Crystal & Space group & System & Method & Remark & Result \\
\hline
F-terminated m-HfO2(-111) (18.3 F nm⁻²) & - & C atom (bonded to H and 2 C) of intact adsorbed hexafluoroacetylacetone (enol), coverage 0.76 per nm² & r²SCAN ΔSCF on r²SCAN+rVV10 geometries & not checked against measurements; the surface is metastable, as it has a lower form; a bond of the surface opens & C 1s binding energy minus that of C attached to H and 2 C in gas-phase hexafluoroacetylacetone -0.02 eV; initial-state part of the C 1s shift (relative to C bonded to H and 2 C in gaseous Hhfac) 1.00 eV; final-state (screening) part of the C 1s shift (relative to C bonded to H and 2 C in gaseous Hhfac) -1.02 eV \\
c-elemental silicon & - & point defect Os_i, charge 0, spin 1, about Td symmetry, nucleus: Si with 4 Si at 2.32 to 2.39 Å and 1 Os at 2.45 Å, 2.45 Å from the atom with the most spin, mean of 4 alike & DD-PBE0 on HSE06 geometries & - & net spin within the atom's Voronoi cell 0.147 electrons \\
electron-impact dissociative attachment of SiH3(OCH2CF3) gas forming SiH2(OCH2CF3) and H⁻ & - & - & r²SCAN-D4//ωB97X-D3(BJ) & not checked against measurements & thermochemical reaction threshold ΔE(0 K) 3.05 eV \\
bare bixbyite In2O3(111) & - & surface In atom (bonded to 5 O, and to Cl of the adsorbate; 0.9 Å below the adsorbate-free surface's top heavy atom; one of 2 alike) beside reacted MoO2Cl2 (split into ClMoO2 (on In and O) and Cl (on In)), coverage 0.56 per nm² & PBEsol ΔSCF on r²SCAN+rVV10 geometries & its lab check passed, but had no case like this; its calibration, in a metal, may not carry over; other products may be lower & binding energy Eb of the indium 3d5/2 level with respect to the vacuum level of the surface without adsorbates (calibrated to one measured line) 449.33 eV \\
amorphous SiO2 with a surface OH density of 4.1 nm⁻² & - & band of the skeletal bend at C bonded to two C and Si (mixed with the C-C stretch of CH bonded to two C; Si-C stretch of C bonded to two C and Si; one mode per cell) at the reacting site after the step O-H* + SiPh(OMe)3 → O-SiPh(OMe)2* + MeOH, 1.5 nm² cell & r²SCAN+rVV10 & such values missed their lab check in r2SCAN+rVV10; one small patch, and a learned potential made the glass; the product may have lower forms & harmonic vibrational frequency 1149 1/cm \\
gas-phase dissociative ionization e⁻ + AlH(OEt) → Al(OEt)⁺ + H + 2 e⁻ & - & - & ωB97M-V//ωB97X-D3(BJ) & not checked against measurements & thermochemical reaction threshold ΔE(0 K) 10.03 eV \\
near-interface V_O in a HfO2/SiO2/Si(001) heterostructure & - & 0.3 Å into the Si from interface 1, the upper (001) face of Si against SiO2, total charge 0, reaction: Si-Si + H2 → Si-H + H-Si & RPBE & one path at one site in one model; not checked against measurements & formation energy of the initial state from the neutral site and gas-phase H2 0.00 eV; saddle-point energy relative to the neutral site and H2 at infinite separation 2.41 eV; energy change from the isolated neutral site and gaseous H2 to the final state 1.04 eV \\
pair of neutral Ge and Kr atoms in vacuum & - & lowest electronic state found, relative to the separate atoms & scalar-relativistic MP2 & not checked against measurements & energy relative to the separated atoms at R = 0.8 Å 342.7 eV; energy relative to the separated atoms at R = 0.9 Å 213.0 eV; energy relative to the separated atoms at R = 1 Å 138.7 eV; energy relative to the separated atoms at R = 1.1 Å 92.91 eV; energy relative to the separated atoms at R = 1.2 Å 63.00 eV; energy relative to the separated atoms at R = 1.3 Å 42.90 eV \\
amorphous In-Ga-Zn oxide (In:Ga:Zn = 2:1:3) & - & Zn atom (bonded to 5 O; to 4 O without the defect; 3.16 Å from the defect) at an O vacancy holding one H (charge -1; as H on metal; the missing O was bonded to 2 In and 2 Zn; nearest metals Zn at 1.9 Å, In at 1.9 Å, Zn at 2.3 Å, In at 2.6 Å and Zn at 3.7 Å) & DFT-r2SCAN & such values missed their lab check; a learned potential made the glass; it may ionize in a larger cell; metals trap two of the electrons, and in HSE06 such forms are almost never as stable as charge +1 & nuclear quadrupole coupling constant C_Q of ⁶⁷Zn -18.0 MHz; electric-field-gradient (EFG) asymmetry η 0.25 \\
net deposition reaction MoF5 (g) + 13⁄2 SiH3Cl (g) -> MoSi2 (s) + 5⁄4 SiF4 (g) + 13⁄4 SiCl2 (g) + 39⁄4 H2 (g) & - & - & ωB97M-V with measured sublimation enthalpies and rev-vdW-DF2's formation energy of the solid & this method missed its lab check & ΔHr at 298 K -4.58 eV \\
dissociation of IrF(CO)2⁺ into IrF(CO)⁺ and CO in the gas phase & - & - & ωB97M-V//ωB97X-D3(BJ) & not checked against measurements; unsure, as CCSD(T) disagrees; includes a large, rough spin-orbit shift & ΔE_diss(0 K) 2.46 eV \\
dissociative attachment of a free electron to an isolated ZrCl molecule producing Zr and Cl⁻ & - & - & ωB97M-V//ωB97X-D3(BJ) & not checked against measurements; a ground state's spin is unsure; an atom's spin-orbit lowering may be too small & thermochemical reaction threshold ΔE(0 K) 1.05 eV \\
underdense amorphous InGaZnO4 of density 5.24 g/cm³ & - & O atom (bonded to 1 In and 2 Zn; to 2 In and 2 Zn without the defect; 1.92 Å from the defect) at an O vacancy holding one H (charge +1; as H on metal; the missing O was bonded to 1 In, 1 Ga and 1 Zn; nearest metals In at 2.1 Å, Zn at 2.4 Å, Ga at 3.3 Å, In at 3.5 Å and Zn at 3.7 Å) & DFT-r2SCAN & not checked against measurements; a learned potential made the glass; includes a lasting rearrangement of the glass; without the cell's charged background, about 0.2 eV higher per unit of positive charge; with the core hole its sign may differ & ΔEB(O 1s, initial state) with respect to the pristine-film O average -0.09 eV; initial-state O 1s core-level binding energy shift relative to the same atom in the defect-free structure 0.19 eV \\
fluorite calcium difluoride & - & point defect F_i, in its lowest form at each charge & DFT-HSE06 & not checked against measurements & (0/−) charge transition level above the VBM 1.97 eV; linear pressure coefficient of ε(0/-1) − E_VBM 11 meV/GPa; linear pressure coefficient of E_CBM − ε(0/-1) 65 meV/GPa \\
the gas-phase dissociative electron attachment e⁻ + SiHF2I → SiHF2 + I⁻ & - & - & r²SCAN-D4//ωB97X-D3(BJ) & not checked against measurements & thermochemical reaction threshold ΔE(0 K) 0.27 eV \\
Si on Mo's site in free-standing monolayer 2H-MoS2 & - & - & DFT-HSE06 & not checked against measurements & formation energy when neutral (from diamond-structure Si and bcc Mo) 4.42 eV \\
a bilayer of WSSe (S-W-Se from the bottom) on MoSe2 in AbA BcB stacking & - & sites lettered from the bottom, anions in capitals, strained to a common lattice & rev-vdW-DF2 & not checked against measurements & electrostatic potential of the top vacuum region relative to the bottom one 591.6 mV; wavenumber of the rigid-layer shear mode 18.0 1/cm; rigid-layer LBM frequency 28.9 1/cm \\
bare NiSi(010), in the setting Pnma, whose b is the shortest axis & - & O atom (bonded to H and C, and to Ni of the surface) of intact adsorbed EtCOOH, coverage 0.89 per nm² & r²SCAN+rVV10 & the thin slab distorts; the surface is metastable, as it has a lower form; at best metastable, as a reacted form is lower; a bond of the surface opens & oxygen–hydrogen bond length 0.98 Å; oxygen–carbon bond length 1.48 Å; O–Ni bond length to the surface 2.08 Å; vertical distance above the highest heavy atom of the adsorbate-free surface 1.7 Å \\
gas-phase reaction MoEt6 → MoHEt5 + C2H4 & - & - & ωB97M-V//PBE0-D3(BJ) & not checked against measurements & ΔH_298K for the reaction 53.3 kJ/mol; ΔG_rxn at 298 K and 1 bar 3 kJ/mol; ΔG_rxn at 500 K and 1 bar -33 kJ/mol; ΔG_rxn at 700 K and 1 bar -68 kJ/mol \\
zincblende boron monophosphide & No. 216 & point defect W_i, with the pure elements as reservoirs & rev-vdW-DF2 with HSE06 band edges & a lower state may be missing; not checked against measurements & formation energy with the Fermi level at midgap 6.91 eV; favoured charge state with the Fermi energy at the middle of the band gap 0.00 e \\
Ru(0001)-p(2×2)-O (θ = 1/4, hcp sites) & - & Si atom (bonded to H and 3 N) of intact adsorbed SiH(NMe2)3, coverage 0.99 per nm² & r²SCAN on r²SCAN+rVV10 geometries & at best metastable, as a reacted form is lower & Si Bader charge (ground state) 2.91 e; net Bader charge of the core-ionized silicon atom, core-hole charge included 2.44 e; number of electrons gained by the adsorbate on core-hole formation from Bader analysis, which overestimates the charge transfer 0.64 \\
BHOH(ads) → BH(ads) + OH(ads) on W(110) & - & - & harmonic transition-state theory on RPBE//rev-vdW-DF2 & - & decadic logarithm of the forward rate coefficient in s⁻¹ at 200 °C 0.2; decadic logarithm of the forward rate coefficient in s⁻¹ at 300 °C 2.3; decadic logarithm of the forward rate coefficient in s⁻¹ at 400 °C 3.9; 300 °C reverse rate constant per site at unit coverages, log10(k/s⁻¹) 3.6 \\
diffusion of subsurface O toward the Al/Sc-terminated Al3Sc(111) surface & - & the most weakly bound atom of an adsorbed layer of 10.3 O atoms/nm² (9 per cell), with the others left on the surface, from its most stable site up to 2.15 Å deep to that on the surface & rev-vdW-DF2 + harmonic transition-state theory & not checked against measurements; the layer reconstructs the surface, and other reconstructions may be lower & log₁₀[k(200 °C)/s⁻¹] -5.4; log₁₀[k(300 °C)/s⁻¹] -2.2; log₁₀[k(400 °C)/s⁻¹] 0.1 \\
otherwise bare Si(001)-(2×1) with one As atom immediately beneath the site & - & reaction H* + H* → H2(g) (recombinative desorption) at neighbouring atoms of two dimers in one row (Si-H and Si-H), 2.36 nm² cell & HSE06-D3(BJ)//r²SCAN+rVV10 & not checked against measurements; a bare dimer is flat rather than buckled in some state; its electronic state is in doubt & reaction energy ΔEr to the isolated products 2.03 eV; surface reaction energy excluding product desorption 2.24 eV \\